Simulation summary

[r2SCAN+rVV10] clean (110) surface of tungsten, Mo(CO)6 adsorbed on a full inhibitor layer of aniline (bound by aniline → C6H6N* + ½ H2; 2.7 per nm²), less one molecule per cell,, 1.48 nm² supercell: nearest-neighbor distance from the molecule's O to surface W = 2.25 Å, Mo height of the precursor above the pristine layer's top heavy atom = 2.9 Å, Bader net charge of the adsorbate = -0.28 e